Simulation summary

CaLaCuSSe<sub>2</sub> (Cmcm), neutral La vacancy (V<sub>La</sub>), supercell size: 36 atoms, reference: pure elements by BEEF-vdW (remark: doubtful: it includes the strain energy of another functional's geometry) → defect formation energy 6.9 eV
PbSnSSe (Pm), neutral Pb on the Sn site (Pb<sub>Sn</sub>) (next to 3 Se), supercell size: 32 atoms, reference: pure elements by DFT-LDA (remark: doubtful: it includes the strain energy of another functional's geometry) → defect formation energy -0.1 eV
VTa<sub>2</sub>NbC<sub>4</sub> (I-4m2), neutral vanadium on the Ta site (site 1 of 2), supercell size: 32 atoms, reference: pure elements by HSE (remark: doubtful: it includes the strain energy of another functional's geometry) → defect formation energy 0.6 eV
Sc4Rh2CuZn (R-3m), neutral Sc vacancy (8-fold site), 32-atom cell, from the pure elements by GGA-PBEsol → defect formation energy 2.2 eV
Mg4Pt2PdAg (R-3m), neutral Pd-on-Mg antisite (14-fold site), 32-atom cell, from the pure elements by MACE-MPA-0 (machine-learned potential) → defect formation energy 1.0 eV
GaAl<sub>6</sub>As<sub>6</sub>Sb (Cm), neutral interstitial H atom (H<sub>i</sub>), supercell size: 42 atoms, reference: pure elements by GGA-PBEsol → defect formation energy 1.4 eV
ordered Ga<sub>0.5</sub>Al<sub>0.5</sub>Sb (C222), neutral Ga interstitial (Ga<sub>i</sub>), supercell size: 24 atoms, reference: pure elements by GGA-PBEsol → defect formation energy 1.5 eV
ZrNbTi6Si8 (P2/m), neutral Ti vacancy (site 4 of 4), 32-atom cell, from the pure elements by r2SCAN+SOC → defect formation energy 1.9 eV
CeNiGa6 (P4/mmm), neutral Ce vacancy, 32-atom cell, from the pure elements by MACE-MPA-0 (machine-learned potential) → defect formation energy 3.0 eV
Mg<sub>3</sub>HfPd<sub>4</sub> (P4/mmm), neutral Mg on the Pd site (Mg<sub>Pd</sub>) (next to 8 Mg and 6 Pd), supercell size: 32 atoms, reference: pure elements by r²SCAN → defect formation energy 1.3 eV
YSiTe3, neutral Y vacancy in a sheet, 40-atom cell, from the pure elements by DFT-LDA (remark: doubtful: it includes the strain energy of another functional's geometry) → defect formation energy 6.7 eV
InGa<sub>6</sub>Sb<sub>7</sub> (R3m), neutral In on the Sb site (In<sub>Sb</sub>) (site 3 of 7), supercell size: 42 atoms, reference: pure elements by r²SCAN (remark: doubtful) → defect formation energy 1.3 eV
SrMg<sub>2</sub>Pd (Cmcm), neutral Mg vacancy (V<sub>Mg</sub>), supercell size: 32 atoms, reference: pure elements by HSE (remark: doubtful: it includes the strain energy of another functional's geometry) → defect formation energy 1.2 eV
Ba<sub>2</sub>AuGa<sub>3</sub>Ge<sub>4</sub> (P-4m2), neutral Ga vacancy (V<sub>Ga</sub>) (5-fold site), supercell size: 30 atoms, reference: pure elements by MACE-MPA-0 (machine-learned potential) → defect formation energy 0.9 eV
TiMo<sub>3</sub>STe<sub>7</sub> (Pm), neutral Te vacancy (V<sub>Te</sub>) (site 7 of 7), supercell size: 24 atoms, reference: pure elements by BEEF-vdW (remark: doubtful: it includes the strain energy of another functional's geometry) → defect formation energy 2.5 eV
ordered Rb<sub>0.5</sub>Na<sub>0.5</sub>MgP (P4mm), neutral Na vacancy (V<sub>Na</sub>), supercell size: 24 atoms, reference: pure elements by AM05 (remark: doubtful: it includes the strain energy of another functional's geometry) → defect formation energy 1.5 eV
ordered Hf<sub>2.5</sub>Ti<sub>0.5</sub>CN<sub>2</sub> (P-3m1), neutral N vacancy (V<sub>N</sub>) (site 2 of 2), supercell size: 36 atoms, reference: pure elements by HSE (remark: doubtful: it includes the strain energy of another functional's geometry) → defect formation energy 3.3 eV
Sn<sub>2</sub>ZnO<sub>3</sub> (Pmn2<sub>1</sub>), neutral O vacancy (V<sub>O</sub>) (next to 1 Sn and 2 Zn), supercell size: 24 atoms, reference: pure elements by HSE (remark: doubtful: it includes the strain energy of another functional's geometry) → defect formation energy 3.8 eV
Y3Ru2Al9 (Immm), neutral Al-on-Y antisite (17-fold site), 28-atom cell, from the pure elements by HSE (remark: doubtful: it includes the strain energy of another functional's geometry) → defect formation energy 2.5 eV
NbMo<sub>3</sub>As<sub>6</sub> (Cm), neutral Mo vacancy (V<sub>Mo</sub>) (next to 6 As, 3 Mo and 2 Nb), supercell size: 30 atoms, reference: pure elements by TM (remark: doubtful: it includes the strain energy of another functional's geometry) → defect formation energy 2.7 eV
SbP (R3m), neutral Sb vacancy, 32-atom cell, Sb-rich by r2SCAN+D3(BJ) (remark: doubtful) → defect formation energy 1.8 eV
CuAl7 (P1), neutral Al vacancy (next to 8 Al and 4 Cu), 32-atom cell, Al-rich by GGA-PBEsol → defect formation energy 0.6 eV
Sc6InS4 (P21/m), neutral Sc interstitial, 44-atom cell, from the pure elements by GGA-PBEsol → defect formation energy 3.3 eV
Cs2LiYI6 (Fm-3m), neutral Li vacancy, 40-atom cell, from the pure elements by r2SCAN+D3(BJ) (remark: doubtful: it includes the strain energy of another functional's geometry) → defect formation energy 3.3 eV
YZnGa<sub>2</sub> (P4/mmm), neutral Ga on the Zn site (Ga<sub>Zn</sub>), supercell size: 32 atoms, reference: pure elements by r2SCAN+SOC (remark: doubtful: it includes the strain energy of another functional's geometry) → defect formation energy -0.3 eV
MnFeSi (P3m1), neutral Fe vacancy (V<sub>Fe</sub>) (next to 2 Mn and 6 Si), supercell size: 36 atoms, reference: pure elements by GGA-PBEsol (remark: not the ground state) → defect formation energy 2.1 eV
Zr<sub>6</sub>NO<sub>2</sub> (Pnnm), neutral N vacancy (V<sub>N</sub>), supercell size: 36 atoms, reference: pure elements by r²SCAN → defect formation energy 3.9 eV
Mo<sub>3</sub>S<sub>3</sub>Br (R-3), neutral Br on the Mo site (Br<sub>Mo</sub>), supercell size: 28 atoms, reference: pure elements by HSE (remark: doubtful: it includes the strain energy of another functional's geometry) → defect formation energy 4.6 eV
SrLa<sub>3</sub>Ti<sub>4</sub>O<sub>12</sub> (Pmm2), neutral Sr on the La site (Sr<sub>La</sub>) (site 3 of 3), supercell size: 40 atoms, reference: pure elements by r2SCAN+SOC → defect formation energy -0.1 eV
Pt<sub>2</sub>Cu (P3m1), neutral Pt vacancy (V<sub>Pt</sub>) (site 1 of 4), 36-atom simulation cell, Pt-rich chemical potentials by r2SCAN+SOC (remark: doubtful: it includes the strain energy of another functional's geometry) → defect formation energy 1.3 eV
NiAg<sub>2</sub>Cu<sub>5</sub> (Pmmm), neutral interstitial C atom (C<sub>i</sub>), supercell size: 32 atoms, reference: pure elements by TM (remark: doubtful: it includes the strain energy of another functional's geometry) → defect formation energy 1.3 eV
Fe<sub>6</sub>Ga<sub>2</sub>B (P31m), neutral Fe on the Ga site (Fe<sub>Ga</sub>), supercell size: 27 atoms, reference: pure elements by optB88-vdW (remark: doubtful: it includes the strain energy of another functional's geometry) → defect formation energy 0.9 eV